crystal  space group  case  functional  surface energy [J/m²]
F6 Ge1 Ti1(01-1)  P1, triclinic  -  r2SCAN  0.22
zirconium molybdenum germanide Zr4MoGe3  I4/mcm, tetragonal  (100) facet  r2SCAN  2.03